cubic O3Y2 (Ia-3), H–vacancy defect pair (H_i–V_Y), charge -2, C1 symmetry, atom: the defect's H, with 1 O as neighbours by r²SCAN => on-site force constant (stiffest axis, with all other atoms held) 44.7 eV/Å², on-site force constant (middle axis, with all other atoms held) 2.39 eV/Å², on-site force constant (softest axis, with all other atoms held) 1.33 eV/Å², harmonic zero-point energy with H less that with D 86 meV
c-In2O3, Si–Ge defect pair (Si_In–Ge_In), charge +2, C1 symmetry, atom: the defect's Si, with 4 O as neighbours by r²SCAN => on-site force constant (stiffest axis, with all other atoms held) 34.6 eV/Å², on-site force constant (middle axis, with all other atoms held) 32.5 eV/Å², on-site force constant (softest axis, with all other atoms held) 29.6 eV/Å²
hexagonal La2O3 (P-3m1), O–H defect pair (O_i–H_i), charge +1, at a 6-fold site of O, C1 symmetry, atom: the defect's H, with 1 O and 3 La as neighbours by r²SCAN => on-site force constant (stiffest axis, with all other atoms held) 43.1 eV/Å², on-site force constant (middle axis, with all other atoms held) 4.69 eV/Å², on-site force constant (softest axis, with all other atoms held) 1.02 eV/Å², harmonic zero-point energy with H less that with D 89 meV
zinc-blende Si0.5Ge0.5, vacancy–B defect pair (V_Si–B_Ge), an ordered alloy, charge -1, C3v symmetry, atom: the defect's B, with 3 Si as neighbours by r²SCAN (remark: the ground state's spin is unsure; a nearby empty level may soften the modes too much; another spin is lower in r2SCAN) => on-site force constant (stiffest axis, with all other atoms held) 15.6 eV/Å², on-site force constant (middle axis, with all other atoms held) 15.4 eV/Å², on-site force constant (softest axis, with all other atoms held) 4.77 eV/Å²
diamond-cubic Ge (Fd-3m), Si on Ge's site next to interstitial F, at the measured lattice, charge -1, C3v symmetry, atom: the defect's F, with 1 Si and 9 Ge as neighbours by r²SCAN (remark: the cell may be too small; may depend on the cell's size and k-points) => on-site force constant (stiffest axis, with all other atoms held) 10.1 eV/Å², on-site force constant (middle axis, with all other atoms held) 4.48 eV/Å², on-site force constant (softest axis, with all other atoms held) 4.44 eV/Å²
wurtzite GaN, O interstitial (O_i), charge -2, C3v symmetry, atom: the defect's O, with 3 Ga and 1 N as neighbours by r²SCAN => on-site force constant (stiffest axis, with all other atoms held) 22.1 eV/Å², on-site force constant (middle axis, with all other atoms held) 21.4 eV/Å², on-site force constant (softest axis, with all other atoms held) 14.0 eV/Å²
3C-CSi, C–B defect pair (C_Si–B_Si), 3C polytype, charge 0, Cs symmetry, atom: the defect's C, with 4 C as neighbours by r²SCAN => on-site force constant (stiffest axis, with all other atoms held) 25.8 eV/Å², on-site force constant (middle axis, with all other atoms held) 21.0 eV/Å², on-site force constant (softest axis, with all other atoms held) 17.1 eV/Å²
HfO2 (Pca21), Ti on Hf's site next to interstitial O, charge +2, at a 3-fold site of O, C1 symmetry, atom: the defect's O with the longer distance to its nearest O, with 1 O and 3 Hf as neighbours by r²SCAN => on-site force constant (stiffest axis, with all other atoms held) 27.7 eV/Å², on-site force constant (middle axis, with all other atoms held) 12.6 eV/Å², on-site force constant (softest axis, with all other atoms held) 8.84 eV/Å²
w-AlN, vacancy–Si defect pair (V_Al–Si_Al), charge -2, C1 symmetry, atom: the defect's Si, with 4 N as neighbours by r²SCAN => on-site force constant (stiffest axis, with all other atoms held) 41.9 eV/Å², on-site force constant (middle axis, with all other atoms held) 28.5 eV/Å², on-site force constant (softest axis, with all other atoms held) 26.1 eV/Å²